Calculated properties

crystal  method  relaxation energy of the first electron [eV]  binding energy [eV]
HfO2 with a vacant 4-coordinated lattice site at Δμ(O) = −4.33 eV  VASP (HSE06 single points, Freysoldt)  1.39  0.000